Computed values

[DFT (r2SCAN)] cubic LiCe3S4 [Pm-3m, No. 221]: mean Li Bader volume = 4.3 Å³, mean Ce Bader volume = 21.0 Å³, mean S Bader volume = 30.7 Å³